thermal ALD of W on W(110) using WCl6 and CH3OH, doses: 10 Pa for 2 s then 100 Pa for 10 s, with 5 s purges by a mean-field microkinetic model on RPBE//rev-vdW-DF2 (worse than guessing on published processes) (remark: this model missed its lab check; saturation is unsure, as dense layers rebuild the surface; no growth of W; that may be false, as this functional puts deposition too far uphill) -> net GPC (W, 300 °C) 0.00 atoms/nm²